| crystal | symmetry | case | theory | remark | result |
|---|---|---|---|---|---|
| the reaction CH3N* → CH2N* + H* on Ni/Si-terminated NiSi(010) (axes b < a < c) | - | - | rev-vdW-DF2 | not checked against measurements | ΔE_rxn (species adsorbed separately) 0.47 eV |
| monoclinic HfO2 | No. 14 | defect pair of a missing oxygen atom and hafnium-site calcium, charge 0, on the O site with 3 Hf at 2.04 to 2.14 Å, atom: Ca with 6 O at 2.19 to 2.34 Å, part of the defect | r²SCAN | - | Ca Bader charge q (ground state) 1.56 e |
| slab of Pca2_1 Hf0.5Zr0.5O2(111) in contact on both sides with the (111) surface of short-circuited platinum electrodes | - | 6 cation planes thick, ordered alloy, fcc Pt strained to fit the film, abrupt single-domain model, polarization counted from cubic fluorite, with Y in place of all the outermost cations and 1/2 O removed for each outermost cation at its top interface, polarized toward the top interface | RPBE on r2SCAN+rVV10 geometries | not checked against measurements; an electrode reconstructed; an electrode reconstructed in the reference capacitor | shift in the top-electrode electron injection barrier, referenced to the stoichiometric interface 0.31 eV |
| Mg substitutional at the Se site of freestanding single-layer 2H-WSe2 | - | - | HSE06 | not checked against measurements | neutral formation energy from hcp Mg and solid Se 3.20 eV |
| single H trapped at an O vacancy in amorphous In–Sb–O with an In:Sb cation ratio of 5:1 | - | - | DD-PBE0 | a learned potential made the glass; not checked against measurements | std. dev. of ΔE_r per H over sites, vacancy filled from H2 gas, charge 0 when empty and +1 when filled, Fermi level at the conduction band minimum 0.35 eV; std. dev. of ΔE_r per H over sites, vacancy filled from H2 gas, charge +2 when empty and +1 when filled, Fermi level at the conduction band minimum 0.65 eV |
| the reaction Al(CH3CH(CH2)CH3)3(g) + 1/3 [CuI]3(g) → Cu(s) + Al(CH3CH(CH2)CH3)2I(g) + CH3C(CH2)CH3(g) + 1/2 H2(g) | - | - | rev-vdW-DF2 | this method missed its lab check, putting depositions too far uphill | ΔE_el for the reaction -0.30 eV; ΔG_rxn (200 °C, each gas at 1 bar) -1.25 eV; ΔG_rxn (300 °C, each gas at 1 bar) -1.42 eV; ΔG_rxn (400 °C, each gas at 1 bar) -1.60 eV |
| monoclinic Ga2O3 | - | defect pair of the lithium interstitial and gallium-site iron, charge +1, spin 5/2, on the Ga site with 6 O at a mean 2.00 Å, about C1 symmetry, nucleus: Ga with 4 O at 1.83 to 1.86 Å, 3.3 Å from the atom with the most spin | HSE06 | - | ⁶⁹Ga nuclear quadrupole coupling eQV_zz/h 13.3 MHz; η_Q 0.71; local spin population from Voronoi analysis 0.006 electrons; atomic s spin population ρ_s (PAW sphere) 0.002 electrons; l = 1 component of the spin population in the atom's PAW sphere 0.003 electrons; d-orbital spin population in the atom's PAW sphere 0.002 electrons |
| pristine rutile GeO2(110) after adsorption of 3.7 HBr/nm² | - | reaction HBr(g) → HBr(surface, split or whole), 1.07 nm² supercell | HSE06//r2SCAN+rVV10 | not checked against measurements; sensitive to the slab's thickness | mean energy change of the reaction on going from zero to this coverage -1.28 eV; mean energy of reaction for raising the coverage from 2.8 per nm² to this value -0.59 eV |
| Al(CH3)2Cl adsorbed on Al-terminated RuAl(100) precovered with 1.9 dmbd per nm² | - | 1.61 nm² cell, dmbd: 2,3-dimethylbutadiene | rev-vdW-DF2 | - | q_ads (Bader) -0.37 e; work function change upon adsorption, ΔΦ 0.15 eV; largest harmonic frequency of the adsorbed species 3032 1/cm |
| amorphous In-Zn oxide (In:Zn = 1:3) | - | O atom (bonded to 1 In and 3 Zn at 1.91 to 2.19 Å), defect-free, quenched sample 6 | r2SCAN with semicore states | such values missed their lab check; a learned potential made the glass | C_Q (e²qQ/h) of ¹⁷O 2.13 MHz |
| reaction [La(C2HO4)(H2O)7]²⁺ ⇌ [La(C2O4)(H2O)7]⁺ + H⁺ in aqueous solution | - | ligand, in any protonation state: oxalate | r2SCAN-D4/SMD//B3LYP-D4 with no outer waters and a literature proton hydration energy | the same calculation in ωB97M-V/SMD missed its lab check; the method's mean absolute error on like measurements is 4.0 log units | ionisation constant pKa at 25 °C 0.2 |
| bixbyite In2O3 | No. 206 | oxygen-site nitrogen, net magnetization 2 μB (q = +3), 1 μB (q = +2) | HISS | this method missed its lab check | charge-state transition level (3+/2+) referenced to the VBM 1.79 eV; charge-state transition level (3+/2+) under the CBM 1.75 eV |
| wurtzite InN | P63mc | Ca on In's site | HSE06 | a further charge may be stable; this method missed its lab check | q_max (stable charge states) 0.00 e; lower limit of the stable charge states -1 e |
| clean monoclinic WO3(001) | - | ordered monolayer of the carboxylic acid C12H22O2 (R-COOH → RCOO* + H*, R = undec-10-enyl, H* on a surface anion), Γ = 1.84 molecules nm⁻², 1/cell | rev-vdW-DF2 | protons moved, so the layer isn't quite the equation's product | total number of gauche linkages in the tails 0 per cell; mean number of surface anchoring bonds 1 per molecule; length of the bond between the molecule's oxygen atom and the surface tungsten atom 2.17 Å |
| the transition state of the gas-phase protolysis Rh(CH2CHCH2)(CO)2 + PH3 → Rh(PH2)(CO)2 + CH3CHCH2 | - | singlet path, step 1 of 2 | ωB97X-D3(BJ) | - | absolute value of the imaginary frequency 281 1/cm; internuclear distance R(Rh–H) of the additional bond between the two reactant fragments 1.63 Å; Mayer bond index of the additional Rh–H bond joining the two reactants 0.54; sum of Hirshfeld charges on the atoms of the first reactant 0.14 e |
| the aqueous cleavage of the B-O bond of B(OH)2-OSi(OH)3 (a cluster model of borosilicate glass) by HF | - | 4 further explicit waters, etchant at 1 mol/L, associative path | LC-ωPBE-D3(BJ)/SMD//B3LYP-D4 | this method missed its lab check; the change with temperature is unreliable | log10 of the reaction rate per bond in 1/s from the Eyring equation at 80 °C with 1 M etchant 3.1 |